Formula, Symmetry, System, Method, Remark, Result
"AlMe2Cl adsorbed on fluorinated bixbyite In2O3(111), with 10.1 F per nm²", -, associative (non-dissociative) adsorption at 0.56 nm⁻², r²SCAN+rVV10, "not checked against measurements; one of several forms of this termination; counts from the monomer, though the vapour can be largely dimers; a bond of the surface opens", adsorbate binding energy Eb (more negative = stronger binding) -2.51 eV
"InGaZnO4 (amorphous, low density, 5.24 g/cm³)", -, "In atom (bonded to 5 O and 1 H; to 6 O without the defect; 2.14 Å from the defect) at an O vacancy holding two H (charge 0; as two H on metals; the missing O was bonded to 2 In and 2 Zn; nearest metals In at 1.9 Å, In at 2.2 Å, Zn at 2.3 Å, Zn at 2.3 Å and Ga at 3.4 Å)", r²SCAN, not checked against measurements; a learned potential made the glass; with the core hole its sign may differ, initial-state In 1s core-level shift (CLS) from the mean In binding energy in the defect-free film -0.12 eV; initial-state In 1s core-level binding energy shift relative to the same atom in the defect-free structure 0.46 eV
"tetragonal (P42/nmc) phase of Hf0.5Zr0.5O2 doped with Nd on 12.5% of cation sites, with 3.12% of the O sites vacant for charge compensation", -, "cell and ions relaxed to zero stress, single Hf14Zr14Nd4O62 SQS cell", HSE06, not checked against measurements, shortest edge length of the pseudo-cubic unit cell 5.135 angstrom; intermediate pseudocubic lattice constant 5.139 angstrom; largest of the three pseudocubic cell lengths 5.179 angstrom
a-GaZnO (Ga:Zn = 1:5), -, "Zn atom (neighbours O at 1.90, 1.92 and 1.94 Å; nearest metal Zn at 2.91 Å; 2.26 Å from the defect) at an O vacancy (charge +2; the missing O was bonded to 1 Ga and 3 Zn; nearest metals Zn at 2.3 Å, Zn at 2.4 Å, Ga at 2.7 Å, Zn at 2.7 Å and Zn at 3.2 Å)", HSE06 on r²SCAN geometries, such values missed their lab check; a learned potential made the glass, ⁶⁷Zn C_Q 51.4 MHz; η (EFG) 0.39
dissociative electron attachment to gas-phase Pt(CO)3(PH3) producing Pt(CO)2(PH3)⁻ and CO, -, -, PBE0-D3(BJ)//ωB97X-D3(BJ), not checked against measurements, thermodynamic threshold (T = 0 K) -0.01 eV
perovskite BaCeO3, -, "stress-free, space group Pnma, pseudocubic axes a ≤ b ≤ c, single domain at 0 K and fixed strain", r²SCAN+rVV10 with PBEsol's Born charges and ε∞, not checked against measurements, "large-signal εr (E ∥ a, ±1 MV/cm) 27.6; induced dipole moment per unit volume along a at 1 MV/cm 2.35 μC/cm²; ESD at 1 MV/cm along a 1.18 J/cm³"
a regular Si-O bond near the interface of HfO2/SiO2 on Si0.75Ge0.25(001) strained to Si, -, "0.5 Å into the amorphous SiO2 from interface 1, the upper (001) face of Si0.75Ge0.25 against SiO2, total charge 0, reaction: Si-O + H2O → Si-OH + H-O", HSE06, one path at one site in one model; may include a change elsewhere in the stack; not checked against measurements, initial-state energy relative to the isolated neutral site and gas-phase H2O -1.46 eV; energy of the transition state with respect to the neutral site plus free H2O 1.25 eV
WC, P-6m2, Ag interstitial migration, RPBE on r²SCAN geometries, not checked against measurements, "migration barrier within the (001) plane 1.67 eV; upper limit on the migration energy for diffusion in all three dimensions 3.76 eV; solution energy at the highest saddle point, relative to bulk Ag 15.04 eV; relative energy of the true interstitial configuration, referenced to the most stable configuration with the atom on a host site 0.17 eV; Em for the direct interstitial mechanism, solute never residing on a host site 3.93 eV"
MoO(NH)* on the Mo/N-terminated β-Mo2N(001) surface, -, -, r²SCAN+rVV10//rev-vdW-DF2, the same calculation in rev-vdW-DF2 missed its lab check, "E_f (vs. Mo(s), NH3(g), H2O(g), H2(g)) -1.42 eV"
gas-phase electron-impact dissociative ionization e + SiH(OH) → SiH⁺ + OH + 2e, -, -, CCSD(T)//ωB97X-D3(BJ), not checked against measurements, thermodynamic threshold (T = 0 K) 13.04 eV
decomposition of surface-bound SiCl3 to SiCl2* and Cl* on Ru/Si-terminated CsCl-type RuSi (110), -, -, harmonic transition-state theory on RPBE//rev-vdW-DF2, the saddle is mainly another motion than the bond's breaking, "log10 of the forward rate constant in s⁻¹ at 200 °C 4.7; log10 of the forward rate constant in s⁻¹ at 300 °C 6.1; log10 of the forward rate constant in s⁻¹ at 400 °C 7.2; log10(k_rev/s⁻¹) at 300 °C, per site at unit coverages 9.1"
Ru, P63/mmc, "interstitial P atom (P_i), PH3 and H2 partial pressures of 1 bar each, compound formation neglected", r²SCAN, "not checked against measurements; the small cell strains the interstitial, raising its energy", log₁₀ solubility of P (P/host atomic ratio) at 100 °C -44.5; log₁₀ solubility of P (P/host atomic ratio) at 400 °C -24.6; log₁₀ solubility of P (P/host atomic ratio) at 800 °C -15.2
"Al-doped Si (Fd-3m, 3.12 at.% substitutional Al, 1.5×10²¹ cm⁻³)", -, "periodically repeated neutral dopants, lattice constants fixed at the undoped r2SCAN values, no SOC", LAK on r²SCAN geometries, the same calculation in HSE06 missed its lab check, optical effective mass of the valence-band holes 0.417 m_e; intraband plasma frequency 2.26 eV
an isolated pair of neutral Br and Sn atoms, -, "lowest electronic state found, positive if the Sn end is positive", scalar-relativistic r²SCAN, -, electric dipole moment at an internuclear distance of 2.2 Å 0.38 D
HI adsorbed on α-cristobalite SiO2(101) with 4.9 single silanols per nm², -, "coverage 0.61 per nm², intact", r²SCAN+rVV10, -, "shortest I-H···O hydrogen bond length, from adsorbate H to acceptor O 1.75 angstrom; largest change in d(I–H) from the free to the adsorbed molecule 0.046 angstrom"
cubic Y2O3, Ia-3, "O-site vacancy adjacent to an O-site vacancy (V_O–V_O), charge-state-specific ground-state geometry", HSE06, not checked against measurements, "acceptor ionization energy (-1/0) 5.23 eV; pressure coefficient of the (0/-1) transition level relative to the valence band maximum 14 meV/GPa; d(EC − ET)/dp, 0/-1 level 15 meV/GPa"
bare TiN(100), -, "reaction [C2H5O]* + Hf(NMe2)4 → NMe2* + [C2H5O]Hf(NMe2)3 (Hf(NMe2)4 = tetrakis(dimethylamido)hafnium) at a full inhibitor layer of ethanol (bound by EtOH → C2H5O* + ½ H2; 6.7 per nm²), 1.78 nm² cell, gas at 10 Pa", transition-state theory on optB88-vdW//r²SCAN+rVV10, "not checked against measurements; from a constrained structure, not a true saddle; the final products' energy is unknown; with estimated vibrations", "common logarithm of the net per-site reaction rate in s⁻¹ at 150 °C, competition from other reactions ignored -50.8; common logarithm of the net per-site reaction rate in s⁻¹ at 250 °C, competition from other reactions ignored -42.6; common logarithm of the net per-site reaction rate in s⁻¹ at 350 °C, competition from other reactions ignored -36.9"
"In-Ga-Zn oxide (amorphous, 1:1:2 metal atomic ratio)", -, "In atom (neighbours O at 2.07, 2.12, 2.12, 2.18 and 2.18 Å; nearest metal Zn at 2.91 Å; 4.66 Å from the defect) at an O vacancy holding one H (charge 0; as H on metal; the missing O was bonded to 1 Ga and 3 Zn; nearest metals Zn at 1.8 Å, Ga at 1.8 Å, Zn at 2.9 Å, Zn at 3.4 Å and Zn at 3.4 Å)", LAK on r²SCAN geometries, a learned potential made the glass; this form is never the stable one in HSE06, s-projected atomic spin population (PAW sphere) 0.001 electrons; p contribution to the atom's net spin in its projector augmented-wave (PAW) sphere 0.002 electrons; on-site d spin population (PAW sphere) 0.001 electrons
surface decomposition of CH2CH* to C2H2* + H* on the Si termination of CoSi2(111), -, -, harmonic transition-state theory on r²SCAN+rVV10//rev-vdW-DF2, the same calculation in rev-vdW-DF2 missed its lab check on barriers, "log10 of the forward rate constant in s⁻¹ at 200 °C 4.1; log10 of the forward rate constant in s⁻¹ at 300 °C 5.7; log10 of the forward rate constant in s⁻¹ at 400 °C 6.8; log10(k_rev/s⁻¹) at 300 °C, per site at unit coverages 3.5"
gaseous Pd(allyl)(NH2), -, name: (allyl)(amido)palladium, ωB97X-D3(BJ), -, ZPE correction 2.639 eV
pristine monoclinic HfO2(-111), -, "one impact of a neutral 5 eV Cl atom, incident along the normal, aimed at a point 0.1 Å from the highest Hf atom, on a line that passes 1.69 Å from O at the top and 0.10 Å from Hf 0.9 Å below the top, slab at 0 K", r²SCAN molecular dynamics, "not checked against measurements; one trajectory, not a mean", final kinetic energy of the scattered Cl atom 1.32 eV; ratio of outgoing to incoming kinetic energy for scattered chlorine 26.5 %; exit angle of the scattered Cl from the surface normal 14 degrees; angle between the incoming and outgoing velocity vectors of the reflected chlorine 166 degrees
ferroelectric orthorhombic (Pca2_1) HfO2 with 1.56% uncompensated oxygen vacancies (per O site), -, "monodomain (001) epilayer, biaxial strain ε∥ = -2%, Hf32O63 cell, longest lattice axis as 1, direction of P from the fluorite parent as 3", r²SCAN, not checked against measurements, elastic tensor component C11 465 GPa; elastic tensor component C22 422 GPa; elastic tensor component C33 430 GPa; elastic tensor component C23 152 GPa; elastic tensor component C13 141 GPa; elastic tensor component C12 200 GPa
zinc-blende InP, F-43m, "Y on In's site, with the pure elements as reservoirs", HSE06, a hybrid suits this metal reservoir poorly; not checked against measurements, "E_form (EF at midgap) -1.38 eV; favored charge state for the Fermi level at the gap center 0.00 e; formation energy (charge 0, Fermi level at VBM) -1.38 eV"
gas-phase dissociative electron attachment e⁻ + RuMeF → RuF⁻ + CH3, -, -, B2GP-PLYP-D3(BJ)//ωB97X-D3(BJ), not checked against measurements, thermodynamic threshold (T = 0 K) 1.15 eV